Computed values

| crystal | system | theory | remark | result |
|---|---|---|---|---|
| O_i in a-In-Ga-O (In:Ga = 1:2) | where at net charge 0 the defect is a peroxide dumbbell, its two O ends bound to Ga at 1.90/2.05 Å and 1.97/2.01 Å respectively | HISS | a learned potential made the glass; not checked against measurements, and a related check on crystals missed; one site in one model; includes a lasting rearrangement of the glass | Ec − ε(0/2-) 1.90 eV; ε(0/2-) − Ev 2.11 eV |
| amorphous Al2O3 with 7.2 OH/nm² | reaction O-H* + GaCl3 → O-GaCl2* + HCl, surface cell area 1.11 nm² | optB88-vdW//r2SCAN+rVV10 | r2SCAN+rVV10 missed its lab check on barriers; one patch of a glass that a learned potential made; other bonds change too; the saddle covers only part of the step; the slab has a lower form | ETS relative to the separated reactants -0.80 eV |
| bimolecular gas-phase exchange InF3 + Zn(C2H5)2 → In(C2H5)F2 + Zn(C2H5)F | - | ωB97X-D3(BJ) | - | first reactant's reacting In–F bond length 1.92 Å; Mayer bond order of the reacting In-F bond in the first reactant 0.91; Hirshfeld charge of In in the first reactant 0.99 e; separation between the Zn and C atoms of the second reactant's reacting bond 1.96 Å; Mayer bond order of the second reactant's reacting zinc–carbon bond 0.97; charge on the zinc centre in the second reactant by Hirshfeld partitioning 0.48 e |
| amorphous Ta2O5 with 4.7 OH per nm² | reaction O-H* + Ru(PhEt)(Et-chd) → O-Ru(Et-chd)(PhEt·H)* (Ru(PhEt)(Et-chd) = (1-ethyl-1,4-cyclohexadiene)(ethylbenzene)ruthenium), 1.27 nm² cell | r2SCAN+rVV10 | one patch of a glass that a learned potential made; the path runs on past a lower product; the slab has a lower form | H–C bond length of the newly formed bond in the product 1.09 Å; Ru–O bond length of the newly formed bond in the product 2.37 Å |
| F_O defect in a-In-Ga-O (In/Ga = 1/1) | where the host O had one 2.02 Å bond to Ga and three bonds to In of 2.09, 2.17 and 2.33 Å | hybrid DFT (HSE06) | a learned potential made the glass; not checked against measurements; one site in one model | ΔE for filling V_O with ½F2 (q = 0 → +1, EF = E_CBM, negative if favorable) -3.60 eV; ΔE for filling V_O with ½F2 (q = +2 → +1, EF = E_CBM, negative if favorable) -5.07 eV |
| rock salt AlN with Zn on 4.17% of the cation sites and Ti on 4.17% of the cation sites | stress-free, one quasi-random Al44Zn2Ti2N48 cell | DFT (LDA) | the same calculation in r2SCAN+rVV10 missed its lab check | ΔE relative to wurtzite 196.0 meV per formula unit |
| single gas-phase pair of neutral Zn and Zr atoms | lowest state identified, spin-unrestricted SCF | scalar-relativistic LDA | unlike r2SCAN's | number of unpaired electrons (nα − nβ) at r = 1.4 Å 2; number of unpaired electrons (nα − nβ) at r = 1.5 Å 0.00 |
| gaseous GeHMe3 | name: trimethylgermane | binary-encounter-Bethe (BEB) theory on Hartree-Fock orbitals with an ωB97M-V threshold | not checked against measurements | electron collisional ionisation rate coefficient in a Maxwellian plasma with kT_e = 2 eV 2.8e-16 m³/s; electron collisional ionisation rate coefficient in a Maxwellian plasma with kT_e = 3 eV 2.5e-15 m³/s; electron collisional ionisation rate coefficient in a Maxwellian plasma with kT_e = 5 eV 1.7e-14 m³/s; electron collisional ionisation rate coefficient in a Maxwellian plasma with kT_e = 10 eV 9.1e-14 m³/s |
| polar orthorhombic (Pca21) ZrO2 with Gd on 12.5% of the cation sites and compensating vacancies on 3.12% of the O sites | (111)-oriented film, ε = 0% (biaxial), one Zr28Gd4O62 special quasirandom structure, monodomain, x1 along the long cell axis, x3 along P referenced to fluorite | DFT (r2SCAN) | not checked against measurements; a more distorted form of the stress-free polar phase is lower | C11 319 GPa; C22 356 GPa; C33 370 GPa; C23 130 GPa; C13 109 GPa; C12 131 GPa |
| substitutional Ag at a top-layer Al site of the Al-terminated γ-TiAl(110) surface | (hkl) based on the 4-atom cell | rev-vdW-DF2 | - | signed vertical distance of Ag above the clean slab's top atoms 0.11 Å; off-center displacement of Ag 0.11 Å; nearest-neighbor Ag–Al distance 2.81 Å; nearest-neighbor Ag–Ti distance 2.88 Å; net charge on silver (Bader partitioning) -0.83 e; largest shift in a host atom's position 0.04 Å |
| CH3CHC(C)O + O → CH2CHC(C)O + OH reaction with all species adsorbed on Mo(321) | - | r2SCAN+rVV10//rev-vdW-DF2 | not checked against measurements | reaction energy relative to isolated adsorbed species, without coadsorbate interactions -0.01 eV |
| gas-phase reaction GeMe3Cl → GeMe2Cl + Me | - | a collision-limit estimate on ωB97M-V//PBE0-D3(BJ) | not checked against measurements | log10(k∞,max/s⁻¹) at 200 °C -18.0; log10(k∞,max/s⁻¹) at 300 °C -11.6; log10(k∞,max/s⁻¹) at 400 °C -7.1 |
| the gas-phase ion-pair formation e⁻ + InMe3(OMe2) → InMe3⁻ + Me2O⁺ + e⁻ | - | PBE0-D3(BJ)//ωB97X-D3(BJ) | not checked against measurements | thermodynamic threshold (T = 0 K) 9.82 eV |
| dissociation of adsorbed SiClF3 into SiClF2* and F* on Si-terminated NbSi2(10-12) | - | RPBE//rev-vdW-DF2 | - | energy of the activated complex relative to the reactant in the gas phase 1.02 eV |
| Ru_Ni substitutional defect 0.7 Å beneath the Ni-terminated (100) surface of δ-Ni2Si | lattice constants ordered b < a < c | BEEF-vdW on rescaled rev-vdW-DF2 geometries | the same calculation in rev-vdW-DF2 missed its lab check on pure metals | energy of the impurity at this site relative to the same kind of site 3.8 Å deep (negative means more stable here) 0.34 eV |
| monoclinic gallium sesquioxide | C interstitial, net spin moment: 1 μB for charge -1, 0 μB for charge -2 | HISS | such values missed their lab check | Franck–Condon relaxation energy in charge state -1 after a vertical transition from charge state -2 1.31 eV; dimensionless Huang–Rhys coupling constant S for the defect relaxing in charge state -1 from its charge -2 geometry 28; effective phonon energy at charge -1, -1/-2 configuration coordinate 42 meV; Franck–Condon relaxation energy in charge state -2 after a vertical transition from charge state -1 1.43 eV; dimensionless Huang–Rhys coupling constant S for the defect relaxing in charge state -2 from its charge -1 geometry 27; effective phonon energy at charge -2, -1/-2 configuration coordinate 48 meV |
| clean W(110) surface | MoCl5 adsorbed on a full inhibitor layer of methanesulfonic acid (bound by MeSO3H → CH3SO3* + ½ H2; 6.1 per nm²), in-plane cell area 1.48 nm², pressure of the gas 10 Pa | transition-state theory on optB88-vdW//r2SCAN+rVV10 | not checked against measurements; each molecule is taken to wait as the bound ion; the adsorbed precursor is ionized, so this holds only at about one per cell; with estimated vibrations | base-10 logarithm of the equilibrium fractional coverage of the intact adsorbate at 400 °C, without reactions -0.2 |
| rutile TiO2 with 1 Ge for Ti in 8 formula units | (001) film at 0% biaxial strain, space group C2/m, the ideal rutile cell's axes a ≤ b | DFT (PBEsol) | not checked against measurements | lattice parameter along the a axis 4.576 Å; lattice parameter b 4.576 Å; lattice parameter c 2.936 Å; V per formula unit 30.74 Å^3; largest deviation of α, β or γ from 90° 0.3 deg |
| molybdenum cluster (n = 4) on a bare TiN(111) substrate with an titanium-terminated surface | lowest-energy structure found, unreacted with the surface | r2SCAN+rVV10 | this method missed its lab check; the program warned about an electronic state; the slab's magnetism may be an artefact | cluster binding energy per atom vs. separated adatoms on the surface (positive = bound) 0.94 eV; E_(N−1) + E1 − EN (adsorbed clusters and isolated adatom) 1.44 eV; E_f/atom, referenced to the bulk metal 1.07 eV; energy released per atom on forming the adsorbed cluster from free gas-phase atoms (positive if exothermic) 4.92 eV; reaction energy for dissociation into adsorbed fragments of 2 and 2 atoms 0.90 eV |
| monoclinic HfO2, space group P21/c, with Sc on 6.25% and Nb on 6.25% of cation sites | stress-free, Hf28Sc2Nb2O64 SQS supercell, one configuration | DFT (r2SCAN) | not checked against measurements | E − E_Pca2_1 -60.9 meV per formula unit |
| amorphous TiO2 with 4.1 OH/nm² | HfCl4 adsorbed, in-plane cell area 1.46 nm², pressure of the gas 10 Pa | transition-state theory on r2SCAN+rVV10 | not checked against measurements; one patch of a glass that a learned potential made | base-10 logarithm of the equilibrium fractional coverage of the intact adsorbate at 250 °C, without reactions 0.0 |
| bare Ru(0001) versus amorphous SiO2 with 4.1 OH per nm² | initial uptake of bis(ethylcyclopentadienyl)ruthenium after the inhibitor 1,3-dimethylimidazol-2-ylidene (100 Pa; a full layer wherever it stays), precursor at 10 Pa | transition-state theory on optB88-vdW//r2SCAN+rVV10 (no better than guessing on published processes) | r2SCAN+rVV10 missed its lab check on sticking probabilities; first steps on ideal surfaces, not a film's selectivity; one patch of a glass that a learned potential made; the limits are for a further step that takes 1 s or no time; the slab has a lower form; this approach missed its lab check on selectivity; uptake on Ru(0001) is rough; uptake on SiO2 is rough | lower bound on the uptake rate on Ru(0001) relative to that on SiO2 at 150 °C, as log10 -30.2; log10(uptake rate on Ru(0001) / uptake rate on SiO2) at 150 °C, upper limit -12.6 |
| Ag on S's site in free-standing monolayer 2H-MoS2 | - | r2SCAN+rVV10 | not checked against measurements | formation energy when neutral (from fcc Ag and α-S) 3.47 eV |
| (001) silicon with a nitrided SiO2 dielectric | Si atom (bonded to 1 O at 1.65 Å, 1 N at 1.79 Å and 2 Si at 2.35 to 2.37 Å; 0.4 Å into the Si from the interface) in a stack | PBEsol ΔSCF on HSE06 geometries | atoms' shifts narrowly missed their lab check; one small model of the interface; the frozen core made Si's shifts 12% too large in test molecules | Si 2p CLS vs. mean BE inside the Si 1.63 eV; Si 2p binding-energy shift in the initial-state approximation, referenced to the mean line inside the silicon 1.06 eV; final-state contribution to the Si 2p core-level shift relative to the mean line inside the silicon 0.57 eV |
| an isolated pair of neutral H and Ar atoms | lowest electronic state found | scalar-relativistic r2SCAN | - | HOMO eigenvalue at an interatomic distance of 0.6 Å -2.46 eV; HOMO eigenvalue at an interatomic distance of 0.7 Å -2.47 eV; HOMO eigenvalue at an interatomic distance of 0.8 Å -2.51 eV; HOMO eigenvalue at an interatomic distance of 0.9 Å -2.44 eV; HOMO eigenvalue at an interatomic distance of 1 Å -2.38 eV; HOMO eigenvalue at an interatomic distance of 1.1 Å -2.48 eV |
| gas-phase dissociative ionization e⁻ + MeNH2 → NHMe⁺ (rearranged) + H + 2 e⁻ | parent molecule: methylamine | r2SCAN-D4//ωB97X-D3(BJ) | - | thermodynamic threshold (T = 0 K) 10.16 eV |
| gaseous GaCl2(NSi2H6)⁻ | doublet, anion of: dichloro(disilylamido)gallium | ωB97X-D3(BJ) | - | distance from the gallium centre to a ligand chlorine atom 2.259 Å; interatomic distance d(Ga-N) 1.929 Å; θ_Cl-Ga-Cl 109 deg; narrowest Cl–Ga–N angle 104 deg; largest Cl–Ga–N bond angle 105 deg |
| third transition state in the aqueous cleavage of the Si-N bond of Si(NH2)2(OH)-NHSiH3 (a cluster model of silicon nitride) by water (helped by NH4⁺) | 3 further explicit waters, etchant at 1 mol/L, associative path; at this point: H transfer | ωB97M-V/SMD//B3LYP-D4 | - | Wiberg bond index of the Si–N bond to the leaving group 0.40; IAO net charge q(Si) of the central atom 1.77 e; intrinsic atomic orbital (IAO) charge of the departing nitrogen -0.93 e |
| an isolated pair of neutral Ni and Pd atoms | lowest electronic state found, classical scattering by the repulsive part of the potential, by centre-of-mass energy | scalar-relativistic MP2 | not checked against measurements | σMT(E = 100 eV) 3.93 Å²; σMT(E = 300 eV) 2.51 Å²; σMT(E = 1000 eV) 1.40 Å²; σMT(E = 3000 eV) 0.769 Å² |
| the reaction CH2CHCHCHCCH* → CHCHCHCHCCH* + H* on Al-terminated θ-CuAl2(001) | - | harmonic transition-state theory on RPBE//rev-vdW-DF2 | - | log10 of the forward rate constant in s⁻¹ at 200 °C 0.2; log10 of the forward rate constant in s⁻¹ at 300 °C 2.5; log10 of the forward rate constant in s⁻¹ at 400 °C 4.1; log10(k_rev/s⁻¹) at 300 °C, per site at unit coverages 1.1; reactive sticking coefficient at 300 °C (log10) -1.4 |
| polar orthorhombic (Pca21) ZrO2 with Y on 6.25% of the cation sites and compensating vacancies on 1.56% of the O sites | in-plane cell vectors of the polar phase's (111) plane scaled by -1% biaxial strain, own orientation of lowest energy, one special quasi-random Zr30Y2O63 cell | HSE06 on r2SCAN+rVV10 geometries | not checked against measurements | theoretical bandgap (counting any defect levels) 4.8 eV |
| [FeF4]2- (solvent: water) | distorted tetrahedral, quintet | ωB97M-V/SMD//B3LYP-D4 with no outer waters | - | Fe partial atomic charge (IAO) 1.42 e; IAO charge per coordinated F (avg.) -0.85 e; net spin population (α − β) on Fe 3.75 |